formula & symmetry & functional & effective mass of electrons [m0] \\
\hline
SnGe$_2$N$_4$ & No. 11 & DFT-LDA & 0.20 \\